GdB2 (P6/mmm): theory against experiment

Density. Calculations give 7.99 g/cm³ with DFT-PBE, 8.236 g/cm³ with DFT-PBEsol and 7.96 g/cm³ with DFT-r2SCAN. Measurements give 7.92 g/cm³ (hexagonal, theoretical density) and 7.96 g/cm³ (AlB2 type, calculated from lattice constants).

Lattice constant c. Calculations give 3.904 Å with DFT-PBEsol. In the lab it is 3.933 Å (hexagonal).

Lattice constant a. Calculations give 3.266 Å with DFT-PBEsol. In the lab it is 3.318 Å (hexagonal), 3.315 Å (AlB2 type, high-pressure synthesis) and 3.31 Å (AlB2 type).